Q: What does HSE06 give for Ga1 La2 Te1 (Cmcm)?
A: The formation energy from the elements is -1.26 eV atom⁻¹.

Q: What does r2SCAN give for Co3 Ge1 Sr2 (R3̄m) (remark: doubtful: it relaxed to a cell whose proportions differ from the given one's by over 8%)?
A: The calculated band-gap energy is 0.00 eV.

Task: estimate the PBEsol result for Cl4 Fr2 Sn1 (I4/mmm).
Answer: conduction-band effective mass 0.24 mₑ

Task: estimate the r2SCAN result for Al1 O3 Pb1 (P3̄1m).
Answer: calculated lowest direct band-gap energy E_dir 0.534 eV